DFT results

[RPBE on rescaled r2SCAN geometries] Mo2C (dimolybdenum carbide) (Pbcn), F trapped at a vacancy of Mo (remark: not checked against measurements): log10 of the vacancy concentration per host atom required to trap 50% of the F at 100 °C = -31.7, log10 of the vacancy concentration per host atom required to trap 50% of the F at 400 °C = -17.5, log10 of the vacancy concentration per host atom required to trap 50% of the F at 800 °C = -10.9